{"formula": "Sc4AgAl3", "sg": "No. 47", "case": "Zr_Sc (next to 8 Al), sublattice concentration 1/16", "xc": "r2SCAN+SOC", "electronic DOS in a window of about ±0.4 eV centered on the Fermi energy [states/eV per atom]": 0.654}
{"formula": "Zr2HfTaC2N2", "sg": "C2/m", "xc": "r2SCAN", "electronic DOS in a window of about ±0.4 eV centered on the Fermi energy [states/eV per atom]": 0.282}
{"formula": "YFeIn5", "sg": "No. 123", "case": "neutral Y_In (12-fold site), 28-site supercell", "xc": "HSE06", "electronic DOS in a window of about ±0.4 eV centered on the Fermi energy [states/eV per atom]": 0.348, "total magnetization of the cell [μB]": 0.000, "maximum local spin moment [μB]": 2.964}
{"formula": "MgZr4InC2", "sg": "No. 187", "case": "Sn_In, sublattice concentration 1/4", "xc": "PBEsol", "electronic DOS in a window of about ±0.4 eV centered on the Fermi energy [states/eV per atom]": 0.543}
{"formula": "TaIrSi", "sg": "No. 62", "case": "Hf_Ta, 25% Hf doping", "xc": "HISS", "electronic DOS in a window of about ±0.4 eV centered on the Fermi energy [states/eV per atom]": 0.252}
{"formula": "La2NiIn10", "sg": "No. 139", "xc": "PBEsol", "remark": "doubtful", "electronic DOS in a window of about ±0.4 eV centered on the Fermi energy [states/eV per atom]": 0.517}
{"formula": "Hf5Ga", "sg": "No. 65", "case": "Ge_Ga, sublattice concentration 1/6", "xc": "r2SCAN+SOC", "electronic DOS in a window of about ±0.4 eV centered on the Fermi energy [states/eV per atom]": 0.960}
{"formula": "MgTi2Pd9", "sg": "No. 123", "xc": "rev-vdW-DF2", "electronic DOS in a window of about ±0.4 eV centered on the Fermi energy [states/eV per atom]": 0.627}
{"formula": "Ba2ScPbO6", "sg": "No. 225", "case": "neutral C_i, 30-site supercell", "xc": "r2SCAN+rVV10", "remark": "doubtful: the average over energy may be far from the value at the Fermi level itself, and can even change the other way", "electronic DOS in a window of about ±0.4 eV centered on the Fermi energy [states/eV per atom]": 0.089}
{"formula": "CaGe2", "sg": "No. 164", "case": "Hf_Ca (7-fold site), sublattice concentration 1/12", "xc": "r2SCAN+SOC", "electronic DOS in a window of about ±0.4 eV centered on the Fermi energy [states/eV per atom]": 0.274}
{"formula": "Hf2ZrTaSi2", "sg": "Fmm2", "case": "W substituting for Hf, 1 in 12", "xc": "HSE06", "electronic DOS in a window of about ±0.4 eV centered on the Fermi energy [states/eV per atom]": 0.354}
{"formula": "HfZr4Zn3", "sg": "No. 123", "case": "Nb_Zr (next to 4 Hf, 4 Zn and 4 Zr), sublattice concentration 1/16", "xc": "HSE03", "electronic DOS in a window of about ±0.4 eV centered on the Fermi energy [states/eV per atom]": 0.660}
{"formula": "SrPdAs", "sg": "No. 194", "case": "Ag_Pd, sublattice concentration 1/8", "xc": "MGGAC", "remark": "doubtful", "electronic DOS in a window of about ±0.4 eV centered on the Fermi energy [states/eV per atom]": 0.390}
{"formula": "SnGe2Si4", "sg": "No. 1", "case": "Sb_Ge (site 3 of 4), sublattice concentration 1/8", "xc": "r2SCAN+rVV10", "electronic DOS in a window of about ±0.4 eV centered on the Fermi energy [states/eV per atom]": 0.199}
{"formula": "Zr3Ta5C8", "sg": "No. 12", "case": "neutral v_Zr (site 2 of 2), 48-site supercell", "xc": "r2SCAN+SOC", "electronic DOS in a window of about ±0.4 eV centered on the Fermi energy [states/eV per atom]": 0.248}
{"formula": "Ti3S4Se2", "sg": "No. 156", "case": "neutral v_S (site 1 of 4), 36-site supercell", "xc": "optB88-vdW", "electronic DOS in a window of about ±0.4 eV centered on the Fermi energy [states/eV per atom]": 0.470}